Simulation summary

low-density non-crystalline InGaZnO4 (mass density 4.75 g/cm³), Ga atom (bonded to 5 O; 3.94 Å from the defect) at interstitial H (charge -1; as a hydroxyl; nearest metals Ga at 2.4 Å, Zn at 2.6 Å, In at 2.6 Å, Ga at 3.0 Å and Ga at 3.1 Å) by r²SCAN (remark: not checked against measurements; a learned potential made the glass; metals trap two of the electrons, and in HSE06 such forms are almost never as stable as charge +1; includes a lasting rearrangement of the glass; without the cell's charged background, about 0.2 eV higher per unit of positive charge; with the core hole its sign may differ) → initial-state Ga 1s binding-energy shift (relative to its element's mean in the defect-free film) -0.47 eV, initial-state Ga 1s binding-energy shift (relative to the same atom without the defect) -0.01 eV